Calculated properties

compound & space group & method & frequency of the most intense IR-active phonon [cm⁻¹] & maximum IR mode intensity [km/mol] & total infrared intensity [km/mol] & max. polar LO freq. [cm⁻¹] \\
\hline
orthorhombic Sr$_{3}$GeS$_{4}$ & Pmn2$_{1}$, #31 & r2SCAN+rVV10 and r2SCAN & 164 & 594 & 3036 & 313 \\
orthorhombic K$_{2}$LiAlP$_{2}$ & Ibam, #72 & r²SCAN & 325 & 1001 & 2270 & 435 \\
trigonal disodium sulfite & P$\bar{3}$, #147 & r²SCAN & 948 & 1335 & 2152 & 1040 \\
rhombohedral Bi$_{6}$MnTe$_{10}$ & R$\bar{3}$m, #166 & r2SCAN+rVV10 and PBEsol+U & 71 & 3985 & 7532 & 156 \\